| crystal | symmetry | system | method | remark | result |
|---|---|---|---|---|---|
| CuHg2BS4 | I-4, #82 | (100) face, t_film = 10.9 Å | DFT (PBEsol) | - | electron affinity 5.07 eV |
| Ba2Ir2BSn2 | C2/m, #12 | nickel substitutional on iridium, sublattice concentration 1/8 | r2SCAN meta-GGA | - | lattice constant a 12.58 Å; lattice constant b 4.620 Å; lattice constant c 8.137 Å; mean distance from the doped site to its nearest neighbour 1.859 Å; change in volume per atom -0.389 % |
| La4AlIn3O4 | I4mm, #107 | - | DFT (PBEsol) | - | volume 22.7 Å³ per atom |
| Sc2SbSe | Pnma, #62 | (001) face, t_film = 13.4 Å | PET-OMat-S (machine-learned potential) | - | surface energy 1.01 J/m² |
| MnBiS2Br | C2/m, #12 | - | r2SCAN meta-GGA | not the ground state | magnetic moment 1.00 μB per atom |
| TaWS3Se | - | nitrogen substitutional on sulfur (site 1 of 3) in a sheet, sublattice concentration 1/18 | MACE-MPA-0 (machine-learned potential) | - | substitution energy 1.49 eV |
| Zr4SnSe10 | C2/m, #12 | - | rVV10 | - | density of states within about 0.4 eV of the Fermi level 0.171 states/eV per atom |
| InGa3PAs3 | P1, #1 | (010) face, t_film = 4.0 Å | r2SCAN meta-GGA | - | ionization energy 5.52 eV |